Relaxed structures from a DFT study of Zn at the coincidence interface of Rh(111) with O-terminated α-quartz SiO2(0001)

They can include metastable forms and reference structures, such as a clean host or a free molecule. Learned potentials proposed many of the starting structures, and made any amorphous part.

A periodic cell (O48Rh92Si20Zn), relaxed in r2SCAN with the first 25 atoms held:
161
Lattice="9.4058 2.3273 0 -6.7184 6.982 0 1.2485 0.1723 25.9086" pbc="T T T"
Si 6.759 2.801 22.11
Si -1.368 5.138 22.058
Si 3.538 5.823 22.062
Si 2.086 1.313 22.208
O 3.373 4.377 22.746
O -1.417 3.805 22.944
O 6.399 4.162 22.872
O -1.533 6.417 23.088
O -4.511 6.906 23.083
O 6.554 1.607 23.213
O 1.36 2.375 23.244
O 3.611 6.901 23.314
Rh -2.983 6.443 24.559
Rh 3.714 4.147 24.734
Rh -0.254 1.803 24.829
Rh 5.121 1.808 24.815
Rh 1.062 4.144 24.845
Rh 6.403 4.155 24.824
Rh -0.327 6.392 24.82
Rh 5.032 6.444 24.834
Rh 1.053 8.769 24.837
Rh 3.719 8.832 24.817
Rh 2.431 1.874 24.937
Rh -1.655 4.065 24.865
Rh 2.333 6.461 24.858
Rh 2.529 0.862 1.036
Rh 3.844 3.193 1.032
Rh 6.538 3.207 1.033
Rh -2.9 5.516 1.046
Rh -0.198 5.51 1.027
Rh 5.16 5.523 1.042
Rh 1.173 7.861 1.041
Rh -0.172 0.847 1.1
Rh -1.539 3.195 1.1
Rh 1.179 3.201 1.107
Rh 2.5 5.513 1.108
Rh -1.524 7.83 1.11
Rh 3.865 7.851 1.052
Rh 2.531 2.389 3.246
Rh 7.899 2.386 3.235
Rh -4.193 4.731 3.227
Rh 3.873 4.714 3.247
Rh -5.534 7.044 3.241
Rh -0.164 7.04 3.243
Rh -0.158 2.393 3.263
Rh 5.222 2.386 3.267
Rh -1.51 4.715 3.267
Rh 1.185 4.728 3.259
Rh 6.564 4.713 3.252
Rh -2.839 7.045 3.271
Rh 2.526 7.043 3.279
Rh 1.208 1.605 5.448
Rh 6.577 1.613 5.448
Rh -2.833 3.938 5.436
Rh -0.143 3.94 5.444
Rh 2.549 3.933 5.442
Rh 5.235 3.937 5.44
Rh 7.926 3.938 5.447
Rh -4.172 6.261 5.441
Rh -1.484 6.263 5.448
Rh 1.21 6.271 5.448
Rh 3.891 6.265 5.447
Rh 2.549 8.592 5.447
Rh 3.892 1.608 5.459
Rh -0.125 0.829 7.64
Rh 2.562 0.83 7.643
Rh -1.457 3.156 7.648
Rh 1.213 3.165 7.628
Rh 3.912 3.154 7.647
Rh 6.607 3.153 7.643
Rh -2.8 5.484 7.637
Rh -0.105 5.499 7.625
Rh 5.259 5.491 7.608
Rh 1.23 7.816 7.642
Rh 3.907 7.813 7.646
Rh 2.572 5.486 7.654
Rh -1.453 7.812 7.66
Rh -0.099 2.386 9.841
Rh 2.598 2.367 9.812
Rh 5.295 2.388 9.821
Rh -1.455 4.698 9.828
Rh 1.265 4.696 9.8
Rh 3.95 4.716 9.788
Rh 6.638 4.703 9.793
Rh -5.477 7.003 9.837
Rh -2.794 7.016 9.808
Rh -0.086 7.022 9.838
Rh 5.272 7.041 9.79
Rh 7.974 2.371 9.867
Rh 2.597 7.03 9.908
Rh 1.282 1.607 11.92
Rh 3.951 1.609 11.908
Rh -2.766 3.934 11.93
Rh 5.333 3.916 11.924
Rh 6.638 1.589 11.993
Rh -0.078 3.937 11.956
Rh 2.698 3.899 11.967
Rh 7.989 3.962 12.019
Rh -1.464 6.25 11.972
Rh 1.283 6.204 11.981
Rh -4.143 6.265 12.05
Rh 3.968 6.26 11.992
Rh 2.603 8.601 12.045
O 5.478 5.795 13.606
O 0.79 4.984 13.727
O 4.59 1.53 13.807
O 8.13 4.218 14.007
O 2.687 8.8 14.017
Zn 1.316 3.046 14.075
O -3.91 6.061 14.172
O 3.151 3.637 14.403
Rh -1.958 6.656 14.417
O -0.062 7.269 14.704
Si 8.914 3.092 14.845
Si 5.67 6.877 14.798
Si 4.157 2.559 15.022
Si 0.826 5.984 15.026
O -2.163 4.754 15.377
O 2.339 6.318 15.447
O 0.852 1.641 15.463
O 5.514 3.11 15.693
O 3.418 1.567 16.099
O 4.839 6.4 16.085
O 8.107 2.636 16.168
O 0.281 4.999 16.224
Si 1.932 1.389 16.698
Si -1.211 4.715 16.745
Si 3.36 6.059 16.655
Si 6.615 2.595 16.77
O 3.26 4.564 17.269
O -5.01 6.893 17.264
O -0.463 8.108 17.303
O -1.304 3.242 17.354
O -1.622 5.847 17.822
O 1.73 2.491 17.851
O 3.04 7.065 17.877
O 6.555 3.577 18.05
Si 2.498 3.778 18.472
Si -1.019 7.204 18.507
Si 3.67 8.416 18.475
Si 7.265 4.911 18.579
O 6.124 5.957 18.987
O 9.201 2.315 19.104
O 1.363 4.679 19.151
O -2.23 7.932 19.282
O 0.206 6.947 19.528
O 3.571 3.361 19.597
O 4.751 8.088 19.616
O 8.269 4.628 19.817
Si 5.68 6.915 20.202
Si 1.034 5.783 20.28
Si 4.345 2.162 20.353
Si 9.079 3.33 20.356
O 5.812 2.63 20.81
O 1.159 1.323 20.879
O -2.444 5.285 20.875
O 2.376 6.29 21.015
O 4.921 5.998 21.264
O 0.106 5.156 21.418
O 8.284 2.673 21.588
O 3.557 1.672 21.671

A periodic cell (O48Rh91Si20Zn), relaxed in r2SCAN with the first 25 atoms held:
160
Lattice="9.4058 2.3273 0 -6.7184 6.982 0 1.2485 0.1723 25.9086" pbc="T T T"
Si 6.759 2.801 22.11
Si -1.368 5.138 22.058
Si 3.538 5.823 22.062
Si 2.086 1.313 22.208
O 3.373 4.377 22.746
O -1.417 3.805 22.944
O 6.399 4.162 22.872
O -1.533 6.417 23.088
O -4.511 6.906 23.083
O 6.554 1.607 23.213
O 1.36 2.375 23.244
O 3.611 6.901 23.314
Rh -2.983 6.443 24.559
Rh 3.714 4.147 24.734
Rh -0.254 1.803 24.829
Rh 5.121 1.808 24.815
Rh 1.062 4.144 24.845
Rh 6.403 4.155 24.824
Rh -0.327 6.392 24.82
Rh 5.032 6.444 24.834
Rh 1.053 8.769 24.837
Rh 3.719 8.832 24.817
Rh 2.431 1.874 24.937
Rh -1.655 4.065 24.865
Rh 2.333 6.461 24.858
Rh 2.509 0.872 1.048
Rh 3.825 3.203 1.037
Rh 6.52 3.212 1.04
Rh -0.218 5.518 1.035
Rh 5.143 5.53 1.049
Rh -0.192 0.855 1.106
Rh -1.562 3.202 1.106
Rh 1.155 3.208 1.115
Rh -2.92 5.526 1.056
Rh 2.479 5.521 1.112
Rh -1.546 7.838 1.118
Rh 1.154 7.866 1.05
Rh 3.845 7.86 1.062
Rh 7.858 2.403 3.244
Rh -4.239 4.747 3.242
Rh -0.203 2.412 3.272
Rh 2.488 2.41 3.26
Rh 5.179 2.405 3.275
Rh -1.559 4.728 3.286
Rh 1.137 4.744 3.273
Rh 3.828 4.731 3.257
Rh 6.516 4.729 3.269
Rh -5.574 7.063 3.26
Rh -2.88 7.063 3.293
Rh -0.205 7.054 3.261
Rh 2.482 7.059 3.29
Rh 1.145 1.638 5.467
Rh 3.823 1.638 5.475
Rh 6.515 1.64 5.457
Rh -2.899 3.96 5.459
Rh -0.213 3.962 5.474
Rh 2.481 3.961 5.464
Rh 5.165 3.962 5.466
Rh 7.862 3.958 5.458
Rh -4.238 6.291 5.47
Rh -1.547 6.295 5.473
Rh 1.156 6.291 5.474
Rh 3.828 6.29 5.467
Rh 2.488 8.62 5.466
Rh -0.185 5.526 7.642
Rh 5.168 5.518 7.645
Rh -0.203 0.867 7.656
Rh 2.473 0.869 7.678
Rh -1.536 3.185 7.666
Rh 1.139 3.201 7.674
Rh 3.82 3.2 7.678
Rh 6.514 3.186 7.665
Rh -2.887 5.508 7.662
Rh 2.481 5.514 7.692
Rh -1.545 7.84 7.658
Rh 3.819 7.842 7.684
Rh 1.15 7.852 7.655
Rh 5.159 2.437 9.82
Rh -1.517 4.706 9.845
Rh 6.507 4.726 9.825
Rh -2.898 7.06 9.809
Rh -0.19 7.074 9.804
Rh 5.173 7.053 9.82
Rh -0.2 2.403 9.87
Rh 2.472 2.405 9.911
Rh 7.84 2.409 9.889
Rh 1.173 4.742 9.908
Rh 3.819 4.72 9.93
Rh -5.573 7.052 9.857
Rh 2.492 7.058 9.945
Rh 3.812 1.599 11.929
Rh -2.843 3.987 11.925
Rh -1.548 6.27 11.885
Rh 6.462 1.711 11.983
Rh -0.199 3.99 12.037
Rh 7.829 3.995 12.011
Rh 3.867 6.366 12.022
Rh 2.458 8.64 12.035
Rh 1.154 1.553 12.054
Rh -4.188 6.281 12.069
Rh 1.095 6.418 12.072
Rh 2.428 4.032 12.168
Zn 5.199 4.027 12.173
O 5.444 5.952 13.625
O 5.046 1.397 13.718
O 9.813 2.53 13.733
O 3.916 3.673 13.702
O 1.128 4.085 13.799
O 7.886 4.327 13.985
O 0.394 6.618 14.129
O -3.694 6.178 14.25
Rh -1.656 6.507 14.328
Si 4.368 2.537 14.745
Si 8.911 3.392 14.797
Si -3.601 4.642 14.823
Si 1.166 5.362 14.824
O -1.991 4.688 15.329
O 2.638 5.878 15.253
O 3.237 1.803 15.626
O 0.611 1.871 15.663
O 5.529 3.101 15.698
O 8.089 2.458 15.855
O 5.009 6.501 16.134
O 0.434 4.931 16.211
Si 1.917 1.565 16.543
Si 3.516 6.069 16.596
Si 6.697 2.531 16.663
Si -1.064 4.665 16.72
O -0.434 8.032 17.149
O -4.87 7.054 17.171
O -1.229 3.219 17.359
O 3.5 4.692 17.427
O 3.006 7.257 17.559
O 1.958 2.583 17.784
O -1.511 5.804 17.78
O 6.752 3.474 17.968
Si 3.757 8.494 18.291
Si -0.957 7.197 18.432
Si 2.63 3.848 18.501
Si 7.344 4.848 18.555
O 9.3 2.324 19.04
O 6.166 5.832 18.996
O 1.437 4.713 19.139
O -2.162 7.954 19.203
O 4.808 7.991 19.403
O 0.262 6.98 19.471
O 3.614 3.379 19.678
O -1.081 2.265 19.811
Si 5.698 6.869 20.139
Si 4.371 2.126 20.343
Si 9.111 3.277 20.331
Si 1.048 5.806 20.26
O 5.83 2.598 20.81
O 1.177 1.28 20.88
O -2.464 5.26 20.872
O 2.36 6.311 21.044
O 4.893 6.017 21.225
O 0.082 5.175 21.367
O 3.569 1.616 21.648
O 8.281 2.642 21.556

A periodic cell (O48Rh92Si20Zn), relaxed in r2SCAN with the first 25 atoms held:
161
Lattice="9.4058 2.3273 0 -6.7184 6.982 0 1.2485 0.1723 25.9086" pbc="T T T"
Si 6.759 2.801 22.11
Si -1.368 5.138 22.058
Si 3.538 5.823 22.062
Si 2.086 1.313 22.208
O 3.373 4.377 22.746
O -1.417 3.805 22.944
O 6.399 4.162 22.872
O -1.533 6.417 23.088
O -4.511 6.906 23.083
O 6.554 1.607 23.213
O 1.36 2.375 23.244
O 3.611 6.901 23.314
Rh -2.983 6.443 24.559
Rh 3.714 4.147 24.734
Rh -0.254 1.803 24.829
Rh 5.121 1.808 24.815
Rh 1.062 4.144 24.845
Rh 6.403 4.155 24.824
Rh -0.327 6.392 24.82
Rh 5.032 6.444 24.834
Rh 1.053 8.769 24.837
Rh 3.719 8.832 24.817
Rh 2.431 1.874 24.937
Rh -1.655 4.065 24.865
Rh 2.333 6.461 24.858
Rh 2.513 0.872 1.04
Rh 3.828 3.203 1.031
Rh 6.525 3.214 1.03
Rh -2.917 5.527 1.048
Rh -0.213 5.52 1.026
Rh 5.145 5.529 1.041
Rh 1.159 7.868 1.042
Rh -0.187 0.856 1.101
Rh -1.556 3.205 1.097
Rh 1.163 3.211 1.106
Rh 2.483 5.523 1.108
Rh -1.539 7.838 1.111
Rh 3.848 7.861 1.053
Rh 2.497 2.41 3.246
Rh 7.868 2.406 3.231
Rh -4.23 4.75 3.226
Rh 3.837 4.732 3.246
Rh 6.527 4.733 3.245
Rh -5.566 7.064 3.248
Rh -0.195 7.059 3.246
Rh -0.192 2.413 3.257
Rh 5.189 2.405 3.259
Rh -1.549 4.731 3.266
Rh 1.147 4.747 3.263
Rh -2.87 7.063 3.276
Rh 2.492 7.061 3.281
Rh 1.157 1.643 5.445
Rh 6.533 1.643 5.441
Rh -2.885 3.962 5.437
Rh -0.189 3.972 5.442
Rh 2.501 3.966 5.449
Rh 5.186 3.962 5.433
Rh 7.871 3.967 5.439
Rh -4.223 6.293 5.443
Rh 3.839 6.288 5.448
Rh 3.846 1.641 5.451
Rh -1.526 6.291 5.451
Rh 1.165 6.299 5.457
Rh 2.498 8.623 5.452
Rh -0.188 0.874 7.634
Rh 2.497 0.869 7.623
Rh -1.523 3.199 7.628
Rh 1.156 3.207 7.644
Rh 3.841 3.199 7.647
Rh 6.542 3.196 7.637
Rh -2.861 5.515 7.63
Rh -0.169 5.527 7.633
Rh 5.194 5.519 7.606
Rh -1.518 7.849 7.644
Rh 3.838 7.846 7.643
Rh 1.168 7.854 7.648
Rh 2.501 5.519 7.69
Rh 5.191 7.043 9.746
Rh -0.212 2.417 9.809
Rh 2.523 2.418 9.826
Rh 5.195 2.427 9.791
Rh -1.503 4.71 9.845
Rh 3.823 4.74 9.847
Rh 6.526 4.724 9.842
Rh -5.578 7.073 9.785
Rh -2.856 7.073 9.76
Rh -0.177 7.067 9.808
Rh 7.865 2.402 9.877
Rh 1.191 4.743 9.892
Rh 2.501 7.068 9.917
Rh -4.194 6.278 11.816
Rh 3.846 1.6 11.944
Rh 1.164 1.665 11.873
Rh -2.845 3.981 11.935
Rh 5.187 3.983 11.944
Rh -1.553 6.266 11.935
Rh 6.503 1.683 11.983
Rh -0.157 3.989 12.023
Rh 7.883 3.991 12.024
Rh 3.889 6.364 12.002
Rh 2.517 8.65 12.038
Rh 1.12 6.397 12.052
Rh 2.496 4.032 12.203
O 4.019 3.746 13.724
O 5.49 6.209 13.666
O 5.15 1.426 13.813
O 1.194 4.056 13.823
Zn 1.984 0.505 13.922
O 7.926 4.065 14.02
O 0.487 6.588 14.123
O 2.833 8.854 14.075
Rh -1.531 6.522 14.436
Si 4.476 2.607 14.766
Si 1.258 5.337 14.837
O -3.546 6.301 14.832
Si 8.851 3.099 14.884
Si -3.489 4.675 14.984
O -1.85 4.619 15.349
O 2.728 5.843 15.286
O 0.806 1.57 15.449
O 3.294 1.905 15.649
O 5.57 3.2 15.777
O 8.099 2.535 16.191
O 0.537 4.899 16.238
O 5.122 6.4 16.238
Si 1.987 1.576 16.574
Si 3.587 6.069 16.634
Si 6.632 2.596 16.833
Si -0.956 4.613 16.753
O -0.549 8.085 17.214
O -4.767 7.127 17.316
O -1.159 3.16 17.389
O 3.526 4.729 17.519
O 3.074 7.317 17.522
O 1.853 2.693 17.699
O -1.428 5.754 17.804
O 6.647 3.53 18.137
Si 3.767 8.532 18.338
Si 2.603 3.862 18.515
Si -0.968 7.169 18.477
Si 7.355 4.894 18.613
O 9.278 2.365 19.035
O 6.219 5.946 18.988
O 1.423 4.722 19.169
O -2.186 7.865 19.279
O 0.289 7.008 19.477
O 4.749 8.009 19.495
O 3.561 3.283 19.656
O -1.077 2.309 19.872
Si 5.688 6.895 20.173
Si 9.11 3.299 20.348
Si 1.051 5.828 20.278
Si 4.365 2.087 20.368
O 5.819 2.593 20.813
O 1.188 1.285 20.871
O -2.484 5.292 20.903
O 2.367 6.329 21.048
O 4.896 5.979 21.214
O 0.077 5.189 21.366
O 8.281 2.639 21.557
O 3.578 1.617 21.688

A periodic cell (O48Rh91Si20Zn), relaxed in r2SCAN with the first 25 atoms held:
160
Lattice="9.4058 2.3273 0 -6.7184 6.982 0 1.2485 0.1723 25.9086" pbc="T T T"
Si 6.759 2.801 22.11
Si -1.368 5.138 22.058
Si 3.538 5.823 22.062
Si 2.086 1.313 22.208
O 3.373 4.377 22.746
O -1.417 3.805 22.944
O 6.399 4.162 22.872
O -1.533 6.417 23.088
O -4.511 6.906 23.083
O 6.554 1.607 23.213
O 1.36 2.375 23.244
O 3.611 6.901 23.314
Rh -2.983 6.443 24.559
Rh 3.714 4.147 24.734
Rh -0.254 1.803 24.829
Rh 5.121 1.808 24.815
Rh 1.062 4.144 24.845
Rh 6.403 4.155 24.824
Rh -0.327 6.392 24.82
Rh 5.032 6.444 24.834
Rh 1.053 8.769 24.837
Rh 3.719 8.832 24.817
Rh 2.431 1.874 24.937
Rh -1.655 4.065 24.865
Rh 2.333 6.461 24.858
Rh 2.506 0.867 1.047
Rh 3.822 3.2 1.036
Rh 6.517 3.21 1.04
Rh -0.221 5.516 1.032
Rh 1.151 7.864 1.049
Rh -0.196 0.852 1.103
Rh -1.565 3.2 1.106
Rh 1.153 3.205 1.115
Rh -2.924 5.523 1.053
Rh 2.476 5.517 1.112
Rh 5.138 5.527 1.05
Rh -1.549 7.835 1.119
Rh 3.841 7.855 1.067
Rh 7.855 2.397 3.243
Rh -0.205 2.404 3.269
Rh 2.483 2.402 3.26
Rh 5.174 2.399 3.273
Rh -4.246 4.742 3.25
Rh -1.563 4.721 3.279
Rh 1.132 4.739 3.272
Rh 3.823 4.727 3.255
Rh 6.513 4.721 3.268
Rh -0.212 7.049 3.255
Rh -5.58 7.058 3.261
Rh -2.886 7.054 3.293
Rh 2.478 7.055 3.293
Rh 1.142 1.63 5.469
Rh 3.82 1.628 5.475
Rh 6.507 1.63 5.46
Rh -2.905 3.949 5.457
Rh -0.207 3.956 5.465
Rh 2.477 3.952 5.463
Rh 5.161 3.954 5.457
Rh 7.855 3.951 5.455
Rh -4.236 6.279 5.481
Rh -1.55 6.28 5.464
Rh 1.142 6.289 5.463
Rh 3.813 6.278 5.477
Rh 2.483 8.617 5.471
Rh -0.194 5.512 7.637
Rh 5.163 5.509 7.639
Rh -0.214 0.852 7.652
Rh 2.46 0.862 7.678
Rh -1.54 3.171 7.652
Rh 1.123 3.193 7.69
Rh 3.809 3.186 7.663
Rh 6.514 3.176 7.666
Rh -2.896 5.497 7.66
Rh 2.471 5.5 7.69
Rh -1.55 7.833 7.668
Rh 1.14 7.834 7.657
Rh 3.806 7.835 7.682
Rh 5.147 2.413 9.804
Rh -1.543 4.697 9.825
Rh 6.491 4.71 9.841
Rh -2.909 7.042 9.807
Rh -0.203 7.038 9.814
Rh 5.147 7.053 9.812
Rh -0.218 2.406 9.875
Rh 2.435 2.39 9.919
Rh 7.839 2.392 9.888
Rh 3.769 4.723 9.863
Rh -5.585 7.038 9.853
Rh 2.472 7.043 9.943
Rh 1.127 4.709 9.977
Rh 3.823 1.583 11.926
Rh -2.903 3.955 11.911
Rh -1.537 6.231 11.893
Rh 1.15 1.524 12.044
Rh 6.471 1.675 11.993
Rh 5.16 3.964 11.96
Rh 7.81 4.013 12.011
Rh 3.844 6.335 12.04
Rh 2.465 8.623 12.031
Rh -4.176 6.264 12.07
Rh 1.1 6.413 12.074
Rh 2.47 3.975 12.182
Zn -0.242 3.933 12.274
O 5.446 5.996 13.643
O 5.042 1.412 13.716
O 9.826 2.557 13.712
O 3.909 3.71 13.722
O 1.121 4.112 13.803
O 7.948 4.395 13.985
O 0.405 6.637 14.137
O -3.681 6.214 14.27
Rh -1.647 6.53 14.343
Si 4.385 2.559 14.745
Si 8.939 3.421 14.79
Si -3.589 4.677 14.839
Si 1.183 5.381 14.829
O -1.974 4.71 15.334
O 2.656 5.896 15.255
O 3.267 1.825 15.643
O 0.643 1.881 15.665
O 5.554 3.124 15.685
O 8.106 2.482 15.834
O 0.453 4.953 16.219
O 5.025 6.529 16.152
Si 1.944 1.579 16.553
Si 3.53 6.089 16.6
Si 6.718 2.553 16.653
Si -1.046 4.689 16.725
O -0.412 8.055 17.148
O -4.849 7.07 17.184
O -1.208 3.244 17.368
O 3.513 4.713 17.434
O 3.01 7.278 17.558
O 1.972 2.601 17.791
O -1.499 5.83 17.779
O 6.773 3.496 17.957
Si 3.764 8.51 18.294
Si -0.946 7.224 18.43
Si 2.638 3.87 18.506
Si 7.356 4.868 18.555
O 9.302 2.342 19.035
O 6.172 5.847 18.993
O 1.44 4.737 19.133
O -2.159 7.98 19.19
O 4.804 7.999 19.413
O 0.262 7.001 19.479
O 3.613 3.401 19.691
O -1.08 2.279 19.817
Si 5.696 6.874 20.141
Si 4.369 2.139 20.343
Si 9.111 3.287 20.332
Si 1.046 5.82 20.261
O 5.829 2.604 20.811
O 1.176 1.284 20.881
O -2.468 5.265 20.877
O 2.357 6.318 21.051
O 4.891 6.015 21.221
O 0.079 5.178 21.36
O 3.568 1.616 21.643
O 8.28 2.644 21.553

A periodic cell (O48Rh91Si20Zn), relaxed in r2SCAN with the first 25 atoms held:
160
Lattice="9.4058 2.3273 0 -6.7184 6.982 0 1.2485 0.1723 25.9086" pbc="T T T"
Si 6.759 2.801 22.11
Si -1.368 5.138 22.058
Si 3.538 5.823 22.062
Si 2.086 1.313 22.208
O 3.373 4.377 22.746
O -1.417 3.805 22.944
O 6.399 4.162 22.872
O -1.533 6.417 23.088
O -4.511 6.906 23.083
O 6.554 1.607 23.213
O 1.36 2.375 23.244
O 3.611 6.901 23.314
Rh -2.983 6.443 24.559
Rh 3.714 4.147 24.734
Rh -0.254 1.803 24.829
Rh 5.121 1.808 24.815
Rh 1.062 4.144 24.845
Rh 6.403 4.155 24.824
Rh -0.327 6.392 24.82
Rh 5.032 6.444 24.834
Rh 1.053 8.769 24.837
Rh 3.719 8.832 24.817
Rh 2.431 1.874 24.937
Rh -1.655 4.065 24.865
Rh 2.333 6.461 24.858
Rh 2.506 0.87 1.045
Rh 3.824 3.202 1.037
Rh 6.519 3.211 1.04
Rh -0.218 5.518 1.031
Rh 5.141 5.527 1.048
Rh 1.153 7.865 1.048
Rh -0.194 0.854 1.105
Rh -1.564 3.202 1.107
Rh 1.155 3.207 1.114
Rh -2.922 5.523 1.056
Rh 2.477 5.519 1.113
Rh -1.547 7.836 1.119
Rh 3.843 7.857 1.063
Rh 7.855 2.4 3.244
Rh -4.241 4.746 3.245
Rh -0.203 2.406 3.27
Rh 2.485 2.405 3.261
Rh 5.175 2.401 3.275
Rh -1.56 4.725 3.281
Rh 1.134 4.741 3.271
Rh 3.826 4.728 3.256
Rh 6.514 4.726 3.269
Rh -5.577 7.059 3.259
Rh -2.883 7.057 3.29
Rh -0.21 7.052 3.256
Rh 2.479 7.056 3.291
Rh 1.14 1.634 5.466
Rh 3.823 1.63 5.474
Rh 6.509 1.635 5.463
Rh -2.906 3.951 5.465
Rh -0.208 3.961 5.459
Rh 2.48 3.957 5.466
Rh 5.164 3.957 5.458
Rh 7.857 3.955 5.46
Rh -4.241 6.288 5.472
Rh -1.545 6.28 5.474
Rh 1.145 6.293 5.464
Rh 3.822 6.286 5.465
Rh 2.482 8.616 5.465
Rh -0.196 5.522 7.641
Rh 5.166 5.519 7.641
Rh -0.208 0.863 7.655
Rh 2.466 0.858 7.672
Rh -1.539 3.179 7.657
Rh 1.131 3.194 7.674
Rh 3.811 3.189 7.663
Rh 6.515 3.182 7.671
Rh -2.894 5.506 7.661
Rh 2.473 5.502 7.688
Rh -1.553 7.842 7.67
Rh 1.144 7.844 7.657
Rh 3.811 7.838 7.682
Rh 5.145 2.426 9.811
Rh -1.536 4.687 9.847
Rh 6.492 4.71 9.845
Rh -2.902 7.052 9.815
Rh -0.202 7.063 9.818
Rh 5.162 7.063 9.818
Rh -0.205 2.401 9.866
Rh 2.452 2.416 9.927
Rh 7.844 2.393 9.893
Rh 1.148 4.739 9.904
Rh 3.786 4.733 9.857
Rh -5.577 7.045 9.857
Rh 2.482 7.046 9.94
Rh 3.832 1.593 11.925
Rh -2.887 3.962 11.93
Rh -1.55 6.236 11.898
Rh 1.11 1.551 12.026
Rh 6.469 1.695 12.002
Rh -0.184 3.986 12.038
Rh 5.153 3.962 11.96
Rh 7.832 4.01 12.026
Rh 3.857 6.335 12.024
Rh 2.464 8.605 12.043
Rh -4.192 6.301 12.07
Rh 1.095 6.414 12.07
Zn 2.483 3.966 12.324
O 5.419 5.992 13.632
O 5.062 1.4 13.727
O 9.817 2.513 13.728
O 3.902 3.664 13.745
O 1.105 4.137 13.789
O 7.92 4.332 13.993
O 0.391 6.652 14.142
O -3.689 6.207 14.262
Rh -1.653 6.517 14.336
Si 4.41 2.543 14.768
Si 8.945 3.393 14.802
Si -3.61 4.671 14.834
Si 1.148 5.382 14.832
O -1.998 4.699 15.336
O 2.626 5.892 15.259
O 0.669 1.874 15.637
O 3.302 1.798 15.676
O 5.585 3.108 15.7
O 8.137 2.475 15.884
O 5 6.521 16.142
O 0.428 4.957 16.228
Si 1.953 1.566 16.551
Si 3.508 6.079 16.598
Si 6.736 2.534 16.679
Si -1.07 4.678 16.727
O -4.861 7.056 17.18
O -0.404 8.034 17.158
O -1.224 3.227 17.362
O 3.499 4.698 17.425
O 3 7.262 17.569
O 1.96 2.587 17.791
O -1.522 5.817 17.786
O 6.77 3.476 17.985
Si 3.757 8.499 18.296
Si -0.954 7.207 18.435
Si 2.63 3.856 18.503
Si 7.352 4.857 18.562
O 9.3 2.334 19.04
O 6.169 5.838 18.997
O 1.436 4.722 19.137
O -2.161 7.972 19.194
O 4.804 7.994 19.412
O 0.253 6.983 19.485
O 3.612 3.393 19.685
O -1.074 2.28 19.819
Si 5.697 6.872 20.141
Si 4.369 2.135 20.342
Si 9.112 3.285 20.333
Si 1.046 5.808 20.264
O 5.828 2.602 20.812
O 1.178 1.281 20.881
O -2.465 5.263 20.874
O 2.359 6.313 21.047
O 4.894 6.016 21.226
O 0.084 5.171 21.371
O 3.568 1.617 21.645
O 8.28 2.645 21.555
